DFT results

- the reaction MoCp2* + H* → Mo(Cp)* + CpH* on Mo/N-terminated β-Mo2N(001): harmonic transition-state theory on r²SCAN+rVV10//rev-vdW-DF2 (remark: the same calculation in rev-vdW-DF2 missed its lab check on barriers; a lower path, on which other bonds change too, may exist; only an estimate, as no saddle converged) 300 °C reverse rate constant per site at unit coverages, log10(k/s⁻¹) -6.2
- amorphous In2O3, In atom (bonded to 5 O; 2.95 Å from the defect) at an O vacancy holding one H (charge +1; as H on metal; the missing O was bonded to 4 In; nearest metals In at 2.0 Å, In at 2.1 Å, In at 2.2 Å, In at 2.9 Å and In at 3.5 Å): HSE06 on r²SCAN geometries (remark: such values missed their lab check, which had only other elements; a learned potential made the glass) QCC C_Q for In-115 -384 MHz
- Ni<sub>2</sub>Si (space group Pnma), Zn impurity, Δμ<sub>i</sub> ≤ 0 and vacancy E<sub>f</sub> ≥ 0 as the only bounds on the rich limits, no limits from other compounds: RPBE on r²SCAN geometries (remark: the same calculation in r2SCAN missed its lab check) equilibrium activation energy for diffusion by the Ni vacancy mechanism, relative to its most stable site (Ni-rich limit) 4.00 eV, Q (V_Ni mechanism, equilibrium, Si-rich, from the most stable site) 1.22 eV
- alpha-Al2O3 (space group R-3c), Mg on Al's site next to Zr on Al's site, in its lowest form at each charge: HSE06 (remark: the supercell may bias an open shell's anisotropy; not checked against measurements) change in charged-state formation energy at E<sub>F</sub> = VBM, q = -1, hydrostatic ΔV/V = -1.5% 409 meV, change in charged-state formation energy at E<sub>F</sub> = VBM, q = -1, hydrostatic ΔV/V = +1.5% -401 meV, E<sub>form</sub>(ε<sub>biax</sub> = -2%) − E<sub>form</sub>(ε<sub>biax</sub> = 0), (001) plane, q = -1, E<sub>F</sub> = E<sub>V</sub> 855 meV, E<sub>form</sub>(ε<sub>biax</sub> = +2%) − E<sub>form</sub>(ε<sub>biax</sub> = 0), (001) plane, q = -1, E<sub>F</sub> = E<sub>V</sub> -1066 meV, strain-induced shift in formation energy for the lowest-energy defect orientation, uniaxial stress along [100], -1% strain, q = -1, E<sub>F</sub> = E<sub>VBM</sub> 133 meV, strain-induced shift in formation energy for the lowest-energy defect orientation, uniaxial stress along [100], +1% strain, q = -1, E<sub>F</sub> = E<sub>VBM</sub> -209 meV
- ScF<sub>3</sub>(100) slab at its fivefold-coordinated site, reaction Sc* + F* + CF3COOH(g) → Sc(CF3COO)* + HF(g) at a top Sc atom (originally bonded to 5 F), lateral cell area of 1.62 nm²: rev-vdW-DF2//r²SCAN+rVV10 (remark: not checked against measurements; includes a rearrangement of the surface) ΔE of ligand uptake -0.61 eV
- alpha-quartz SiO<sub>2</sub>, Tc incorporated on the Si sublattice, charge +1, spin 1, about C2 symmetry, nucleus: O with 1 Si at 1.67 Å and 1 Tc at 1.80 Å, 1.8 Å from the atom with the most spin, mean of 2 alike: DD-PBE0 on HSE06 geometries Fermi contact hyperfine coupling a<sub>iso</sub> of ¹⁷O -8.81 MHz, ¹⁷O anisotropic hfi parameter (A∥ − a)/2 7.32 MHz, ¹⁷O quadrupole coupling constant -5.69 MHz, spin density integrated over the atom's Voronoi cell 0.142 electrons
- H interstitial in an amorphous Ga-Zn mixed oxide (Ga:Zn = 1:2 by moles of metal), number of atoms: 156, sample index: 1: HISS + transition-state theory with r²SCAN prefactors (remark: a learned potential made the glass; the activation energy is too high, to judge by measurements) log10 of the pre-exponential factor of the diffusion coefficient in cm²/s, q = +1, from 100 to 400 °C -1.4
- Cu on Si's site near the interface of pseudomorphic Si0.75Ge0.25 on Si(001), 2.0 Å into the Si from interface 1, at a site bonded to 4 Si: TASK (remark: one site in one model; one charge is only metastable) thermodynamic charge transition level ε(+1/0) referenced to the Si<sub>0.75</sub>Ge<sub>0.25</sub> valence band maximum -0.17 eV, thermodynamic charge transition level ε(-2/-3) referenced to the Si<sub>0.75</sub>Ge<sub>0.25</sub> valence band maximum 0.97 eV
- a-InGaO (In:Ga = 1:5), Ga atom (bonded to 4 O; to 5 O without the defect; 3.80 Å from the defect) at an O vacancy holding one H (charge +1; as H on metal; the missing O was bonded to 1 In and 2 Ga; nearest metals Ga at 1.8 Å, In at 2.3 Å, Ga at 3.0 Å, Ga at 3.6 Å and Ga at 3.7 Å): LAK on r²SCAN geometries (remark: such values missed their lab check; a learned potential made the glass; includes a lasting rearrangement of the glass) NQCC C_Q for Ga-71 -15.2 MHz
- a single Al adatom on monolayer 1T-HfSe2: HSE06//r²SCAN+rVV10 (remark: the same calculation in r2SCAN+rVV10 missed its lab check on barriers; the program warned about an electronic state; may depend on the cell and k-mesh) ΔE<sub>hop</sub>, easy direction 0.165 eV
- ordered ZnSe<sub>0.25</sub>S<sub>0.75</sub> (space group P-43m), Rh incorporated on the Zn sublattice, alloy with ordered site occupancies: DD-RSH-CAM minimum Rh–S interatomic distance in charge state +2 2.23 Å, displacement of Rh from the lattice site in charge state +2 0.17 Å, minimum Rh–S interatomic distance in charge state +1 2.32 Å, displacement of Rh from the lattice site in charge state +1 0.09 Å, minimum Rh–S interatomic distance in charge state 0 2.39 Å, displacement of Rh from the lattice site in charge state 0 0.02 Å
- V_Si near the Si<sub>2</sub>N<sub>2</sub>O/Si(001) interface, 2.3 Å into the Si from interface 1, at a site bonded to 4 Si: HISS (remark: one site in one model; a nearby site is lower; a lower state of another sort isn't counted; includes a wider rearrangement of the stack; the same calculation in HSE06 missed its lab check) (+1/0) charge transition level above the Si VBM 1.01 eV
- amorphous Al<sub>2</sub>O<sub>3</sub> layer on beta-Ga<sub>2</sub>O<sub>3</sub>(-201), Al atom (bonded to 2 F at 1.78 to 1.92 Å and 3 O at 1.78 to 1.83 Å; bonded to the added F; 0.6 Å into the amorphous Al2O3 from the interface) at an O vacancy with added 2 F (charge 0; 0.9 Å into the amorphous Al2O3 from the interface) in a stack: r²SCAN ΔSCF on HSE06 geometries (remark: atoms' shifts narrowly missed their lab check; one small model of the interface; the glass has partly ordered; the frozen core made Al's shifts 12% off in test molecules) ΔBE (Al 2p, same atom, with defect minus without) 0.47 eV
- the reaction CH4* → CH3* + H* on Al/Ir-terminated IrAl(110) precovered with 7.8 CH3 per nm², 1.02 nm² cell: harmonic transition-state theory on r²SCAN+rVV10//rev-vdW-DF2 (remark: the same calculation in rev-vdW-DF2 missed its lab check on clean surfaces' barriers; the barrier may be too high, as the path starts above the reactants' lowest state) log10 of the forward rate coefficient in s⁻¹ at 200 °C -6.4, log10 of the forward rate coefficient in s⁻¹ at 300 °C -3.7, log10 of the forward rate coefficient in s⁻¹ at 400 °C -1.8, 300 °C reverse rate constant per site at unit coverages, log10(k/s⁻¹) 7.4, log10 of the probability of reaction per impinging gas molecule at 300 °C, provided the layer does not block it -15.2
- CCHCHC(ads) on CO-precovered Rh(111) with a CO areal density of 4.0 × 10^14 cm⁻², simulation cell of 1.01 nm² in the surface plane: RPBE//rev-vdW-DF2 (remark: the same calculation in rev-vdW-DF2 missed its lab check on clean surfaces) E<sub>f</sub> (vs. CH<sub>4</sub>(g), H<sub>2</sub>(g)) 5.51 eV, coverage-induced change in adsorption energy from the clean surface (positive if weaker) 0.10 eV
- otherwise bare AlN(10-10) surface, reaction GaCl2* → GaCl* + Cl* (decomposition of an adsorbed fragment; the group's Cl moves to a surface Al atom that is three or more bonds from its site, and its Ga atom bonds to a surface N atom that is two bonds from its site) at two bonded surface atoms (Al-H and N-GaCl2), periodic cell with a 1.23 nm² cross section: r²SCAN+rVV10 (remark: the initial surface has a lower form; the surface rearranged as it relaxed) zero-point correction to the reaction energy -0.02 eV